Simulation summary

## α-cristobalite SiO2(101) surface with 4.9 single silanol groups per nm², O atom (in C3H8O2V; bonded to V) of the adsorbed product of the step O-VO(OiPr)2* → O-VHO(OiPr)* + Me2C=O (earlier: VO(OiPr)3 binds at O-H and loses OiPr as iPrOH), coverage 0.61 per nm²
r2SCAN on r2SCAN+rVV10 geometries results
remark: the product may have lower forms
net Bader charge of the oxygen atom in the ground state: -0.74 e
O Bader charge (core-hole state, incl. hole charge): -0.46 e
Bader electrons gained by the adsorbate upon core-hole creation (overestimates the charge transfer): 0.26

## zirconium nitride (ZrN) (Fm-3m), antimony on the nitrogen site
RPBE on r2SCAN geometries results
remark: not checked against measurements
dissolution energy of Sb with bulk Sb and N2 as reference states: 8.60 eV

## a-InZnO (In:Zn = 1:5), O atom (bonded to 2 In and 2 Zn; 2.93 Å from the defect) at an O vacancy (charge 0; the missing O was bonded to 1 In and 3 Zn; nearest metals Zn at 1.3 Å, Zn at 1.5 Å, Zn at 2.1 Å, In at 2.6 Å and In at 3.4 Å)
LAK on r2SCAN geometries results
remark: such values missed their lab check; a learned potential made the glass; includes a lasting rearrangement of the glass
¹⁷O quadrupole coupling constant (C_Q): 1.42 MHz

## interstitial H near the interface of SiO2 on Si0.75Ge0.25(001) strained to Si, 1.0 Å into the amorphous SiO2 from interface 2, bonded to 1 O at charge +1, bonded to 1 Si at charge -1
r2SCAN results
remark: one site in one model; its rebonding leaves an atom further out short of a bond; the same calculation in HSE06 missed its lab check
effective electron correlation energy, U_eff, of the defect in charge state 0: 0.19 eV

## La/W co-doped tetragonal ZrO2 (P42/nmc) with 12.5% La and 6.25% W on the cation sites, stress-free, one quasi-random Zr26La4W2O64 cell
r2SCAN results
remark: not checked against measurements; the tetragonal cell is distorted, and is tetragonal only on average
computed band gap (counting any defect levels): 3.4 eV

## a-GaZnO (Ga:Zn = 1:2), O atom (of a hydroxyl; neighbours Ga at 1.94 Å (which has 5 O), Ga at 2.03 Å (6 O), Zn at 2.10 Å (4 O); H at 0.973 Å; 0.97 Å from the defect) at interstitial H (charge +1; as a hydroxyl; nearest metals Ga at 2.5 Å, Zn at 2.6 Å, Zn at 2.7 Å, Ga at 2.8 Å and Zn at 3.0 Å)
HSE06 ΔSCF on r2SCAN geometries results
remark: a learned potential made the glass; includes a lasting rearrangement of the glass; without the cell's charged background, about 0.2 eV higher per unit of positive charge
O 1s binding energy relative to the average for oxygen in the defect-free film: 1.76 eV

## gas-phase oxidative addition of SiH2Cl2 to Pt(CH3)2(CO)2 to form PtH(SiHCl2)(CH3)2(CO)2
transition-state theory with Eckart tunneling on ωB97M-V//ωB97X-D3(BJ) results
remark: this method missed its lab check on rates; may be far slower at low pressure
log10 of the per-collision reaction probability at 100 °C in the high-pressure limit: -16.6
log10 of the per-collision reaction probability at 200 °C in the high-pressure limit: -14.4
log10 of the per-collision reaction probability at 300 °C in the high-pressure limit: -12.9
log10 of the per-collision reaction probability at 400 °C in the high-pressure limit: -11.8

## amorphous In-Ga-Zn oxide (In:Ga:Zn = 1:1:2), O atom (bonded to 1 In, 1 Ga and 1 Zn at 1.82 to 2.11 Å), defect-free, quenched sample 7
r2SCAN results
remark: such values missed their lab check; a learned potential made the glass
¹⁷O quadrupole coupling constant (C_Q): 4.75 MHz
EFG tensor asymmetry: 0.06

## wurtzite aluminum nitride, complex of a vacancy on the nitrogen sublattice and hafnium on the aluminum site, net spin 1 μB at charge -1 and 0 μB at charge -2
DD-r2SCAN results
(-/2-) charge transition level above the VBM: 5.47 eV
(-/2-) charge transition level below the CBM: 1.18 eV

## NiSi (MnP-type), (011) twin boundary, W on Ni site, substituting for Ni 3.1 Å from the boundary plane, one solute atom per 0.66 nm²
r2SCAN results
remark: not checked against measurements
segregation energy E_seg (zero: solute substituting in bulk NiSi, negative: bound): 0.10 eV

## hydroxylated α-Al2O3(0001), with 15.3 bridging OH per nm², band of the Mo-O stretch of O bonded to two Al and Mo (mixed with the Al-O stretch of OH bonded to two Al; Al-O stretch of O bonded to two Al and Mo; one mode per cell) at the reacting site after the step O-H* + MoOCl4 → O-MoOCl3* + HCl, 1.4 nm² cell
r2SCAN+rVV10 results
remark: the product may have lower forms
average interatomic distance in the bonds that stretch: 1.877 angstrom
longitudinal interatomic force constant (Cartesian IFC) of the bond: 17.5 eV/Å²

## reactant complex of the gas-phase protolysis Ni(tmeda)Cl2 + CH3CH(CH3)OH → Ni(CH3CH(CH3)O)(tmeda)Cl + HCl, triplet; tmeda: tetramethylethylenediamine
ωB97X-D3(BJ) results
r(H–Cl) for the bond made in the reaction: 2.29 angstrom
hydrogen-chlorine bond order from Mayer analysis for the bond that the reaction forms: 0.09

## As vacancy near the pseudomorphic In0.5Ga0.5As/InP(001) interface, 6.6 Å into the In0.5Ga0.5As from interface 1, at a site bonded to 2 Ga + 2 In
TASK results
remark: one site in one model; not converged with the cell's size; the same calculation in HSE06 missed its lab check
effective electron correlation energy, U_eff, of the defect in charge state 0: 0.00 eV
effective electron correlation energy, U_eff, of the defect in charge state -1: 0.43 eV

## h-boron nitride (P63/mmc), complex of oxygen on the nitrogen site and a nitrogen-on-boron antisite, at the measured lattice, charge +1, Cs symmetry, atom: the defect's N, with 2 N as neighbours
PBEsol results
Einstein wavenumber ν̃_E in the stiffest direction with the remaining atoms held fixed: 984 cm-1

## polar orthorhombic (Pca21) HfO2 with Mg on 3.12% of the cation sites and W on 3.12% of the cation sites, stress-free, one quasi-random Hf30MgWO64 cell
LDA results
remark: not checked against measurements
K_VRH: 229 GPa
polycrystalline shear modulus in the Hill approximation: 116 GPa

## beta-gallium oxide, complex of lithium on the gallium site and calcium on the gallium site, charge 0, spin 1/2, on the Ga site with 4 O at a mean 1.84 Å and the Ga site with 6 O at a mean 2.00 Å, about C1 symmetry, nucleus: Li with 4 O at 1.77 to 2.29 Å, part of the defect, 2.47 Å from the atom with the most spin
r2SCAN on HSE06 geometries results
⁷Li isotropic hyperfine coupling constant: -1.87 MHz
⁷Li dipolar hyperfine coupling T (A∥ = a_iso + 2T): 2.16 MHz
⁷Li quadrupolar coupling constant CQ: 0.39 MHz
spin density integrated over the atom's Voronoi cell: -0.002 electrons

## intermediate in the aqueous oxidation of the Si-P bond of SiH2(OH)-PH2 (a cluster model of phosphorus-doped silicon) by ClO⁻, 3 further explicit waters, etchant at 1 mol/L, multistep oxidation; at this point: adduct
B3LYP-D4/C-PCM results
interatomic distance r(Si-P) for the bond to the departing group: 2.292 angstrom

## substitutional Ta on Si sites at the (113) twin boundary of C54-TiSi2, one solute atom per 0.72 nm², with a the shortest axis and c the longest
PBEsol results
remark: not checked against measurements
solute binding energy at the most stable site relative to a substitutional site in bulk TiSi2, negative if bound: -1.97 eV

## bare Nb(110), ordered monolayer of the amine C12H27N (R-NH2 → RNH2*, R = dodecyl), 5.21 molecules per nm², 2 per cell
r2SCAN+rVV10 on rev-vdW-DF2 geometries results
remark: not checked against measurements
reaction energy per molecule relative to the uncoated surface and gas-phase molecules (negative = favorable): -1.87 eV
work function of the unfunctionalized surface: 4.68 eV

## rutile tin dioxide, copper on the tin site, net spin 4 μB at charge +1 and 3 μB at charge 0, in a metastable form at charge 0
HISS results
remark: the spin is unsure; such values missed their lab check
ΔE_rel at q = +1, initial geometry q = 0: 1.21 eV
Huang–Rhys factor S for relaxation in charge state +1 from the geometry of charge state 0: 38
accepting-mode phonon energy ħΩ for charge state +1, along the +1/0 configuration coordinate: 27 meV
ΔE_rel at q = 0, initial geometry q = +1: 1.15 eV
Huang–Rhys factor S for relaxation in charge state 0 from the geometry of charge state +1: 33
accepting-mode phonon energy ħΩ for charge state 0, along the +1/0 configuration coordinate: 29 meV

## a-InGaZnO4 with 6.9 surface OH sites per nm², band of the Zr-O stretch of O bonded to two Zn and Zr (one mode per cell) at the reacting site before the step O-ZrCl3* + H2O → O-ZrCl2(OH)* + HCl (earlier: ZrCl4 binds at O-H and loses Cl as HCl), 1.2 nm² cell
rev-vdW-DF2 results
remark: not checked against measurements; one small patch, and a learned potential made the glass; other bonds also changed, which the equation doesn't show
out-of-plane IR intensity per cell: 96 km/mol

## HCHO adsorbed on Rh(111) precovered with 1.9 (MeCp) per nm², 1.57 nm² cell
RPBE//rev-vdW-DF2 results
remark: the same calculation in rev-vdW-DF2 missed its lab check on clean surfaces; the clean surface's cell may differ in width
adsorption energy penalty vs. the clean surface (positive = weaker binding): 0.03 eV

## a-InGaO (In:Ga = 1:5), H atom (of a hydroxyl; nearest O at 0.991 and 1.68 Å; its O has Ga at 2.02 Å (which has 5 O), Ga at 2.15 Å (5 O), In at 2.32 Å (6 O)) at interstitial H (charge +1; as a hydroxyl; nearest metals Ga at 2.5 Å, Ga at 2.6 Å, In at 2.8 Å, Ga at 2.8 Å and Ga at 2.8 Å)
r2SCAN results
remark: such values missed their lab check, which had only other elements; a learned potential made the glass; includes a lasting rearrangement of the glass
²H QCC (C_Q): 0.215 MHz
EFG tensor asymmetry: 0.05

## F-terminated Si(100)-(2×1), one F per dimer atom, etch step (*Si)2(*SiF)SiF + HF(g) → (*Si)2SiF2 + *SiHF (HF breaking the Si-Si dimer bond), 1.18 nm² cell
transition-state theory on r2SCAN+rVV10 results
remark: this method missed its lab check on barriers
base-10 logarithm of the forward rate constant in s⁻¹ at 25 °C, with the adsorbed state as the initial state: -12.5
base-10 logarithm of the forward rate constant in s⁻¹ at 250 °C, with the adsorbed state as the initial state: -1.8
base-10 logarithm of the forward rate constant in s⁻¹ at 600 °C, with the adsorbed state as the initial state: 3.9